Calculated properties

We ran r²SCAN on a (101) slab of tetragonal SrPt2Al2 (space group I4/mmm) (terminated by a half-occupied layer of Sr over Al) and found that its surface energy is 1.2 J/m2.
We ran r2SCAN+rVV10 on the (1110) surface of Mg2Cd3TeS4 (space group I-4m2) (ending in CdS over Mg) and found that its surface energy is 0.6 J/m2.
When the (0001) surface of Sr2Bi2Se5 (space group P-3m1) (ending in Se over Bi) is calculated with r2SCAN+rVV10, the surface energy is 0.1 J/m2.
We ran r²SCAN on a (010) slab of H-type La2Si2O7 (terminated by O over SiO) and found that its surface energy is 0.9 J/m2.
When the (100) surface of Sc2InSe4 (space group Cmcm) (ending in Sc2InSe4 over Sc2InSe4) is calculated with r²SCAN, the surface energy is 0.6 J/m2.
When a (001) slab of orthorhombic Sc3P2 (space group Pnma) (terminated by a half-occupied layer of P over Sc, Sc, P, Sc, Sc, P, Sc, Sc and 2 P) is calculated with r²SCAN, the surface energy is 1.2 J/m2.
We ran r2SCAN+rVV10 on a (100) slab of monoclinic C4H10N2O10Zn (space group C2/c) (terminated by O over 2 H) and found that its surface energy is 0.2 J/m2.
When a (110) slab of orthorhombic CePdGa3 (space group Cmcm) (terminated by Ga over 2 Ga) is calculated with r²SCAN, the surface energy is 1.1 J/m2.